Q: What does PBEsol give for rhombohedral Mg<sub>2</sub>TiNbO<sub>6</sub> (R3)?
A: The ρ is 4.480 g/cm3, the nearest-neighbor distance averaged over all atoms is 1.966 Å, the lattice parameter a is 5.138 Å, the lattice constant c is 13.88 Å and the Ti-site bond length averaged over the 3 nearest neighbours is 1.935 Å.

Q: What does r²SCAN give for Ag3Zn (I4/mmm)?
A: The ρ is 9.805 g/cm3, the nearest-neighbor distance averaged over all atoms is 2.845 Å, the lattice parameter a is 4.023 Å, the lattice constant c is 8.140 Å and the Zn-site bond length averaged over the 12 nearest neighbours is 2.856 Å.

Task: estimate the HSE06 result for trigonal MgBeZnSe<sub>3</sub> (P3m1).
Answer: ρ 4.204 g/cm3, nearest-neighbor distance averaged over all atoms 2.368 Å, lattice parameter a 3.945 Å, lattice constant c 9.834 Å and Be-site bond length averaged over the 4 nearest neighbours 2.332 Å

Task: estimate the r²SCAN result for trigonal Zn<sub>2</sub>GaAl<sub>2</sub> (P-3m1).
Answer: ρ 4.849 g/cm3, nearest-neighbor distance averaged over all atoms 2.600 Å, lattice parameter a 4.180 Å, lattice constant c 5.757 Å and Zn-site bond length averaged over the 11 nearest neighbours 2.844 Å

Task: estimate the r²SCAN result for InAl3N3Sb (Pm).
Answer: ρ 4.627 g/cm3, nearest-neighbor distance averaged over all atoms 1.991 Å, lattice parameter a 5.259 Å, cell parameter along the b axis 3.288 Å, lattice constant c 7.465 Å and angle β between the conventional lattice vectors a and c 91.29 degrees

Q: What does rVV10 give for monoclinic ZrWSe<sub>4</sub> (P2/m)?
A: The ρ is 7.040 g/cm3, the nearest-neighbor distance averaged over all atoms is 2.628 Å, the lattice parameter a is 6.212 Å, the cell parameter along the b axis is 3.588 Å, the lattice constant c is 6.253 Å and the angle β between the conventional lattice vectors a and c is 90.12 degrees.

Q: What does PBEsol give for tetragonal Zr<sub>5</sub>Ni<sub>3</sub> (P4/mmm)?
A: The ρ is 7.517 g/cm3, the nearest-neighbor distance averaged over all atoms is 2.750 Å, the lattice parameter a is 3.170 Å, the lattice constant c is 13.90 Å and the mean first-shell distance at the Zr site is 3.013 Å.

Q: What does HSE06 give for cubic TiMnRhGe (F-43m) (-0.8% biaxial strain in the (001) plane)?
A: The ρ is 8.964 g/cm3, the nearest-neighbor distance averaged over all atoms is 2.559 Å, the minimum first-shell distance around Ge is 2.559 Å, the maximum first-shell Ge–neighbour separation r<sub>max</sub> is 2.559 Å and the ε<sub>⊥</sub> (normal to the (001) plane) is 0.599 %.